With r2SCAN, we obtain for orthorhombic RbLuF4 (space group Cmcm, No. 63) a heat of formation of -3.9 eV atom⁻¹.
With r2SCAN+rVV10, we obtain for triclinic C19H11BrN2O3 (space group P-1, No. 2) an electron effective mass at 8° from the b axis of 4.8 m_e, an electron effective mass at 6° from c* of 18 m_e and an electron effective mass at 15° from the a axis of 45 m_e.
With r2SCAN, we obtain for La2HfN2Se2 (space group I4/mmm) an effective hole mass parallel to the ab plane of 0.35 m_e and a hole effective mass along the c axis of 1.5 m_e.
Calculations on trigonal RaCa2As2 (space group P-3m1, No. 164) with r2SCAN+rVV10 yield an average atomic basin volume of radium from Bader analysis of 34.6 Å³, an average atomic basin volume of calcium from Bader analysis of 16.4 Å³ and an average atomic basin volume of arsenic from Bader analysis of 50.8 Å³.
Calculations on monoclinic Y6BiP3Se2 (space group C2/m, No. 12) with r2SCAN yield an average atomic basin volume of yttrium from Bader analysis of 15.8 Å³, an average atomic basin volume of bismuth from Bader analysis of 39.9 Å³, an average atomic basin volume of phosphorus from Bader analysis of 31.6 Å³ and an average atomic basin volume of selenium from Bader analysis of 33.1 Å³.
With r2SCAN+rVV10, we obtain for monoclinic Li3YSc2Te6 (space group C2/m, No. 12) a nearest-neighbour Li–Te distance of 2.93 angstrom, a nearest-neighbour Sc–Te distance of 2.94 angstrom and a nearest-neighbour Y–Te distance of 3.05 angstrom.
Calculations on trigonal SrPb2(BO3)2 (space group P-3, No. 147) with r2SCAN+rVV10 yield a n(O 2p) per atom summed over filled states of 5.0 and an occupied O 2p band centre relative to the VBM of -2.54 eV.
Calculations on Zr4NiSn (space group P4/mcc) with r2SCAN yield a n(Zr 4d) per atom summed over filled states of 3.1, a DOS-weighted average of E − EF over occupied Zr 4d states of -1.37 eV, a n(Ni 3d) per atom summed over filled states of 8.8, a DOS-weighted average of E − EF over occupied Ni 3d states of -2.40 eV, a n(Sn 5s) per atom summed over filled states of 1.3 and a DOS-weighted average of E − EF over occupied Sn 5s states of -7.94 eV.
With r2SCAN+rVV10, we obtain for trigonal Ta2NbSe2S4 (space group P3m1, No. 156) a nearest-neighbour Ta–S distance of 2.48 angstrom and a nearest-neighbour Nb–Se distance of 2.59 angstrom.
With r2SCAN, we obtain for KTl3Zn2F8 (space group P-3m1) an effective mass of electrons of 0.62 m_e.
With r2SCAN, we obtain for tetragonal Sc4HfAg3 (space group P4/mmm, No. 123) a plasma frequency of 3.74 eV, an rms electron group velocity at EF of 3.56 ×10⁵ m/s, an interconnect figure of merit ρλ of 13.7 ×10⁻¹⁶ Ω m², a minimum unscreened plasma frequency of 2.29 eV, a plasma frequency along the direction where it is highest of 4.28 eV and a ρ × λ (best axis) of 10.9 ×10⁻¹⁶ Ω m².
With r2SCAN+U, we obtain for Ni3TeO6 (space group R-3) an effective hole mass parallel to the ab plane of 9.2 m_e and a hole effective mass along the c axis of 8.6 m_e.